First-principles data

At the WC level, P replacing O (P_O) (next to 1 Ti) in Ti2K2O5 (C2/m) (1 of 20 replaced) shows a total spin magnetic moment of the cell of 1 μB and a largest single-site spin moment (m_max) of 0.709 μB.